crystal  symmetry  case  functional  remark  result
amorphous phase of In-Ga-Zn-O with 2:1:3 cation stoichiometry  -  In atom (neighbours O at 2.11, 2.14, 2.18, 2.18, 2.43 and 2.58 Å; nearest metal Zn at 3.20 Å; 2.19 Å from the defect) at an O vacancy (charge +2; the missing O was bonded to 3 In and 1 Zn; nearest metals In at 2.2 Å, Zn at 2.4 Å, In at 2.4 Å, In at 2.5 Å and Zn at 2.8 Å)  r2SCAN  not checked against measurements; a learned potential made the glass; without the cell's charged background, about 0.2 eV higher per unit of positive charge; with the core hole its sign may differ  initial-state In 1s binding-energy shift (relative to its element's mean in the defect-free film) 0.65 eV; initial-state In 1s binding-energy shift (relative to the same atom without the defect) 0.41 eV
amorphous In-Zn oxide (In:Zn = 1:5)  -  O atom (bonded to 1 In and 3 Zn; 3.76 Å from the defect) at an O vacancy (charge +2; the missing O was bonded to 3 In and 1 Zn; nearest metals In at 2.3 Å, In at 2.4 Å, In at 2.7 Å, Zn at 2.8 Å and Zn at 3.2 Å)  HSE06 on r2SCAN geometries  such values missed their lab check; a learned potential made the glass  quadrupole coupling C_Q of ¹⁷O 2.98 MHz
F transport along the (11-21)/[1-100] symmetric tilt grain boundary in hexagonal close-packed Ru  -  -  PBEsol  the same calculation in r2SCAN missed its lab check  segregation energy from its most stable site in bulk Ru (negative if bound) -1.16 eV
borophosphosilicate glass (BPSG) with 3 B and 2 P atoms per 14 Si atoms (Si28B6P4O75 cell)  -  reaction Si-O + HBr → Si-Br + H-O of one molecule with one Si-O bond, at one 1.61 Å bond picked as typical, with the attacked Si bonded to 4 O, and the leaving O to 2 Si at an angle of 150° to the bond, with the molecule beside it, before it reacts  r2SCAN+rVV10  the glass is a bond-switching model  distance from the attacked Si to the leaving O 1.61 Å; distance from the attacked Si to the molecule's Br 4.20 Å; distance from the molecule's Br to the transferred H 1.44 Å; distance from the leaving O to the transferred H 4.44 Å
Al(dmap)(CH3)* → Al(CH3)* + dmap* on the Al-terminated Ni2Al3(10-11) surface  -  dmap: 1-dimethylamino-2-propoxide  harmonic transition-state theory on rev-vdW-DF2  this method missed its lab check on barriers; DFT didn't follow the whole path  log10 of the forward rate constant in s⁻¹ (200 °C) 2.6; log10 of the forward rate constant in s⁻¹ (300 °C) 4.4; log10 of the forward rate constant in s⁻¹ (400 °C) 5.6; log10 of the backward rate constant in s⁻¹ (300 °C, per site at unit coverages) 1.9
O vacancy near the SiO2/Si(001) interface (model 3)  -  0.1 Å into the amorphous SiO2 from interface 1, total charge 0, reaction: Si-Si + H2O → Si-OH + H-Si  r2SCAN  one path at one site in one model; not checked against measurements  energy of the initial state relative to the neutral site alone and H2O in the gas 0.13 eV; energy of the transition state relative to the neutral site alone and H2O in the gas 1.87 eV; energy of the final state relative to the neutral site alone and H2O in the gas -0.54 eV
amorphous HfO2 with 6.7 OH per nm²  -  surface O atom (bonded to H and Hf, and to Ta of the adsorbate; donating an H bond to O; 0.1 Å below the adsorbate-free surface's top heavy atom) beside intact adsorbed Ta(NMe2)5, coverage 0.84 per nm²  r2SCAN ΔSCF on r2SCAN+rVV10 geometries  its lab check passed, but had no case like this; one small patch, and a learned potential made the glass; a bond of the surface opens  core-level O 1s binding energy (from the vacuum level of the adsorbate-free surface, calibrated to one measured line) 535.47 eV; core-level O 1s binding-energy shift (relative to the substrate's own line) 1.12 eV; initial-state part of the O 1s shift (relative to the substrate's own line) 0.52 eV; final-state (screening) part of the O 1s shift (relative to the substrate's own line) 0.60 eV
the aqueous cleavage of the Si-O bond of Si-OH at a corner of the cage Si4O6, whose other corners bear H (a cluster model of SiO2) by H3PO4  -  3 further explicit waters, etchant at 1 mol/L, associative path  r2SCAN-D4/SMD//B3LYP-D4  this method missed its lab check  Gibbs energy of the reactant complex relative to the separated reactants (25 °C) 3.9 kJ/mol; Gibbs energy of the first transition state relative to the separated reactants (Si-O forms, 25 °C) 36.9 kJ/mol
4H-SiC  P63mc  Ga on Si's site next to Mg on Si's site, 4H polytype, charge 0, Cs symmetry, local vibrational mode: the 3rd highest of 3, mostly of atoms other than the defect's Mg, in a phonon gap  r2SCAN  its lab check passed, but had no case like this  harmonic wavenumber 648 cm-1; harmonic wavenumber (²⁶Mg in place of ²⁴Mg at the defect's Mg) 647 cm-1
beta-trisilicon tetranitride  #176  O–vacancy defect pair (ON–VN), on the N site with 3 Si neighbours at a mean 1.73 Å and the N site with 3 Si neighbours at a mean 1.74 Å, net spin 0 μB at charge +2 and 1 μB at charge +1, in a metastable form at charge +1  r2SCAN  one charge is never the lowest (negative U); the pair isn't bound at some charges; such barriers missed their lab check, and real ones can be far lower  Marcus capture barrier (electron capture at charge +2) 0.79 eV; classical capture barrier from the configuration-coordinate curves (hole capture at charge +1) 0.79 eV; Marcus capture barrier (hole capture at charge +1) 0.70 eV
clean Si(001)-(2×1) with its surface layer replaced by As  -  neutral Sb atom on Si's site, 2.36 nm² cell  r2SCAN+rVV10  this method missed its lab check; includes a rearrangement of the surface  segregation energy from the ninth atomic layer to the third atomic layer (under a dimer row) (negative if favourable) 0.23 eV
pristine (010) facet of Pnma NiSi (smallest lattice constant b)  -  C atom (bonded to 3 C) of intact adsorbed Ru(EtCp)2, coverage 0.44 per nm²  r2SCAN ΔSCF on r2SCAN+rVV10 geometries  not checked against measurements; the thin slab distorts; the surface is metastable, as it has a lower form; partly dissociated, with a bond stretched by over 18%  core-level C 1s binding-energy shift (relative to C bonded to 3 C and Ru in gaseous Ru(EtCp)2, after adding the adsorbate-free surface's work function) -1.18 eV; initial-state part of the C 1s shift (relative to C bonded to 3 C and Ru in gaseous Ru(EtCp)2, after adding the adsorbate-free surface's work function) 1.08 eV; final-state (screening) part of the C 1s shift (relative to C bonded to 3 C and Ru in gaseous Ru(EtCp)2, after adding the adsorbate-free surface's work function) -2.26 eV